Within r²SCAN, Zr2N (P4_2/mnm, no. 136) is found to have a crystal density of 6.74 g/cm^3, an energy above the lowest-energy combination of other phases of -34 meV atom⁻¹, a cohesive energy Ec of 6.77 eV/atom and a density of states at the Fermi energy of 0.43 per eV per atom.
ZrGe7O16 (Immm, no. 71) was studied in HSE06, where its magnetic moment per atom equals 0.0 μB per atom.
a (112)-oriented ScCoNiSi3 surface (I4/mmm, no. 139) (without spin polarization) was studied in r²SCAN, where its E_vac − EF equals 4.0 eV.
a (101)-oriented ZnIn2Se4 surface (I-4, no. 82) was studied in r²SCAN (remark: may be polar), where its surface energy σ equals 0.5 J m-2.
Within r²SCAN, Rh3CdB (Pm-3m, no. 221) is found to have a crystal density of 10.35 g/cm^3, an energy above the lowest-energy combination of other phases of 57 meV atom⁻¹, a cohesive energy Ec of 4.95 eV/atom and a density of states at the Fermi energy of 0.82 per eV per atom.
Li4TiO4 (Cmcm) was studied in r2SCAN+rVV10 (remark: without LO-TO splitting), where its highest optical phonon frequency at Γ equals 769 cm^-1.
Within strained cells' levels (r2SCAN, without spin-orbit coupling), Cd3Se2S (Cc, no. 9) is found to have an electron deformation potential of 4.1 eV.
Within r²SCAN, FeIr (Pm-3m, no. 221) is found to have a largest atom-resolved magnetic moment of 3.35 μ_B, a net magnetization of 0.00 T, a magnitude of the spin polarisation P at the Fermi energy of 0.00 % and an energy of the lowest non-ferromagnetic order relative to the ferromagnetic state of -137 meV per magnetic atom.
Within r²SCAN, a (0001)-oriented HfIn4C4 surface (P-3m1, no. 164) is found to have a surface energy σ of 0.4 J m-2.
Experimentally, MgSe (F-43m) has a band gap of 4.05 eV (zinc blende, 300 K). zincblende MgSe was studied in r²SCAN, where its calculated band gap Eg equals 3.3 eV.
Within r²SCAN, a (211)-oriented La4Ge2Bi surface (I-42d, no. 122) is found to have a surface energy σ of 0.8 J m-2.
Pt2SnBi3 (P2_1, no. 4) was studied in r2SCAN+rVV10, where its intermediate principal plasma energy normalized to the largest equals 0.99, its flat-surface solar absorptance equals 36 %, its visible light transmission (VLT) at 200 nm film thickness equals 0.00 %, its plasmonic quality factor −ε1/ε2 at 555 nm equals 0.21, its reflectivity R(λ = 555 nm) equals 64 % and its difference in reflectivity between polarization directions at a wavelength of 555 nm equals 1 points.